{"formula": "Zr2Co2Sn (110) surface", "sg": "Cmmm", "case": "7.4 Å slab", "xc": "r2SCAN", "electronic DOS in a window of about ±0.2 eV centered on the Fermi energy [states/eV per atom]": 0.719}
{"formula": "La8FeGa2", "sg": "P-1", "case": "Ba dopant on a La site (next to 4 Ga and 10 La), 1-in-24 replacement", "xc": "HSEsol", "electronic DOS in a window of about ±0.4 eV centered on the Fermi energy [states/eV per atom]": 0.686}
{"formula": "Ti2TaSi2 (101) surface", "sg": "P4/mbm", "case": "9.0 Å slab", "xc": "rev-vdW-DF2", "electronic DOS in a window of about ±0.2 eV centered on the Fermi energy [states/eV per atom]": 0.723}
{"formula": "Pt2S3Se", "sg": "Pm", "case": "neutral S-site vacancy (site 2 of 3), simulation box of 24 atoms", "xc": "rev-vdW-DF2", "electronic DOS in a window of about ±0.4 eV centered on the Fermi energy [states/eV per atom]": 0.269}
{"formula": "CeZn5", "sg": "P6/mmm", "xc": "HSE06", "electronic DOS in a window of about ±0.4 eV centered on the Fermi energy [states/eV per atom]": 0.305, "largest local spin magnetic moment μ_spin [μ_B]": 0.976}
{"formula": "Ca3Al2Si2 (010) surface", "sg": "Immm", "case": "8.9 Å slab", "xc": "PBEsol", "surface energy γ [J/m2]": 0.99}
{"formula": "Cs2MnBr6 (110) surface", "sg": "Fm-3m", "case": "11.2 Å slab", "xc": "BLYP", "electron affinity (EA) [eV]": 5.03}
{"formula": "δ-Pd2Al3", "sg": "P-3m1", "case": "Pb dopant on a Pd site, with 8.33% lead", "xc": "r²SCAN+rVV10+SOC", "electronic DOS in a window of about ±0.4 eV centered on the Fermi energy [states/eV per atom]": 0.195}
{"formula": "B20 MnSi", "sg": "P213", "case": "(001) surface, 8.9 Å film", "xc": "r2SCAN", "electronic DOS in a window of about ±0.2 eV centered on the Fermi energy [states/eV per atom]": 0.566, "degree of spin polarisation around E_F [%]": 9.37, "largest local spin magnetic moment μ_spin [μ_B]": 3.208}
{"formula": "CoSi4", "sg": "P3121", "xc": "r2SCAN", "a-axis lattice constant [Å]": 5.713, "length of lattice vector c [Å]": 7.244}
{"formula": "Co2AsO4Cl", "sg": "P21/m", "case": "Ge dopant on an As site, 1-in-4 replacement", "xc": "vdW-DF-cx", "M_tot per cell [μ_B]": 25, "largest local spin magnetic moment μ_spin [μ_B]": 2.634}
{"formula": "Pd2Se3", "sg": "R-3c", "case": "neutral Se-on-Pd antisite defect, simulation box of 30 atoms", "xc": "HSE06", "electronic DOS in a window of about ±0.4 eV centered on the Fermi energy [states/eV per atom]": 0.406}
{"formula": "RuNi4Al5 (110) surface", "sg": "P4/mmm", "case": "4.1 Å slab", "xc": "r2SCAN", "work function φ [eV]": 4.83}
{"formula": "Te-I (0001) surface", "case": "7.9 Å slab", "xc": "WC", "remark": "doubtful: it includes the strain energy of another functional's geometry", "surface energy γ [J/m2]": 0.70}
{"formula": "Sc4InGaN2 (11-20) surface", "sg": "P-6m2", "case": "8.0 Å slab", "xc": "r2SCAN", "mean nearest-neighbor separation [Å]": 2.309, "film thickness measured between the outermost atomic centers [Å]": 6.454, "separation of the closest pair of atoms [Å]": 2.051}
{"formula": "B3NPAs", "sg": "Cm", "xc": "SG4", "remark": "doubtful: it includes the strain energy of another functional's geometry", "formation energy from the elements [eV atom⁻¹]": -0.10}